Calculations on Sc₂YSi₄ (Immm) with r²SCAN (remark: without LO-TO splitting) yield an ω_max(Γ) of 459 cm^-1. Calculations on Cd₃FeLu₄ (P4/mmm) with PBEsol (remark: without LO-TO splitting) yield an ω_max(Γ) of 189 cm^-1. With HSE06+D3(BJ), we obtain for C₃F₆ (P1̄) (remark: without LO-TO splitting) an ω_max(Γ) of 1852 cm^-1. Calculations on Ti₃WZrC₅ (R3m) with PET-MAD-S 1.6 (machine-learned potential) (remark: without LO-TO splitting) yield an ω_max(Γ) of 709 cm^-1.